Computed values

Li2Ba2ZrSe3S2 [No. 12] was studied in r²SCAN (remark: doubtful: the cell and its end members may not have kept one structure), where its ΔE_mix vs. C2/m Li2Ba2ZrS5 and C2/m Li2Ba2ZrSe5 equals 15.12 meV/atom.